molecular H2 at an interstitial site in a-InGaZnO4 generated with a cooling rate of 3 K/ps, mean across sites adjacent to voids
functional: r²SCAN
remark: a learned potential made the glass; not checked against measurements
lowest one-step dissociation barrier of H2 to M–H and O–H (charge 0): 0.60 eV
minimum E_a for one intersite jump of H2 (q = 0): 0.83 eV